| formula | symmetry | system | functional | remark | result |
|---|---|---|---|---|---|
| monoclinic GeSiSn | C2/m | -2.4% equibiaxial strain in (100), other strain components zero | GFN1-xTB (tight binding) | - | lowest optical phonon at the zone centre (negative if imaginary) 38.69 cm⁻¹ |
| L12 AgPt3 | Pm-3m | - | DFT (PBEsol) | - | lowest optical phonon at the zone centre (negative if imaginary) 125.0 cm⁻¹ |
| orthorhombic CdMgO2 | Pmmn | - | PET-OMAD-S (machine-learned potential) | - | lowest optical phonon at the zone centre (negative if imaginary) 86.24 cm⁻¹; mean lattice thermal conductivity at 300 K 5.600 W/(m K); mean lattice thermal conductivity at 300 K with a single isotope of each element 5.652 W/(m K) |
| CaSnN2 | I-42d | - | DFT (PBEsol) | - | lowest optical phonon at the zone centre (negative if imaginary) 154.1 cm⁻¹ |
| triclinic C2INO | P-1 | 2 GPa | rVV10 | - | lowest optical phonon at the zone centre (negative if imaginary) 42.15 cm⁻¹ |
| orthorhombic AgPd2Sr2 | Immm | - | DFT (r2SCAN) | - | lowest optical phonon at the zone centre (negative if imaginary) 70.94 cm⁻¹ |
| rhombohedral Cu5Pd | R32 | - | DFT (PBEsol) | - | lowest optical phonon at the zone centre (negative if imaginary) 97.96 cm⁻¹ |
| rhombohedral GeSi13 | R3m | - | PET-OMat-S (machine-learned potential) | - | lowest optical phonon at the zone centre (negative if imaginary) 58.28 cm⁻¹; mean lattice thermal conductivity at 300 K 66.88 W/(m K); lattice thermal conductivity across the c axis at 300 K 78.74 W/(m K); lattice thermal conductivity along the c axis at 300 K 43.18 W/(m K); mean lattice thermal conductivity at 300 K with a single isotope of each element 72.74 W/(m K) |
| orthorhombic As3Ga5Sb2 | Imm2 | - | DFT (PBEsol) | - | lowest optical phonon at the zone centre (negative if imaginary) 47.61 cm⁻¹; mean lattice thermal conductivity at 300 K 15.69 W/(m K); mean lattice thermal conductivity at 300 K with a single isotope of each element 15.91 W/(m K) |
| tetragonal Ga4HfSb4Ta3 | I4mm | - | DFT (r2SCAN) | - | lowest optical phonon at the zone centre (negative if imaginary) 78.12 cm⁻¹ |
| orthorhombic AlCuPtRh | Pmmm | - | DFT (PBEsol) | - | lowest optical phonon at the zone centre (negative if imaginary) 79.77 cm⁻¹ |
| rock salt ScSe | Fm-3m | +1.5% equibiaxial strain in (110), other strain components zero | DFT (r2SCAN) | - | lowest optical phonon at the zone centre (negative if imaginary) 214.8 cm⁻¹ |
| Cu2InGaSeTe3 | P1 | at 6 GPa | hybrid DFT (HSE06) | - | lowest optical phonon at the zone centre (negative if imaginary) 45.08 cm⁻¹ |
| 2H-NbSe2 | - | - | DFT (LDA) | - | lowest optical phonon at the zone centre (negative if imaginary) 13.67 cm⁻¹ |
| monoclinic AlAsGa3N3 | Cm | using the AlGa3N3P cell parameters | SevenNet-0 (machine-learned potential) | - | lowest optical phonon at the zone centre (negative if imaginary) 66.14 cm⁻¹ |
| Ta2Li | P21/m | at 15 GPa | CHGNet 0.3.0 (machine-learned potential) | doubtful: it relaxed to a cell whose proportions differ from the given one's by over 8% | lowest optical phonon at the zone centre (negative if imaginary) 58.51 cm⁻¹ |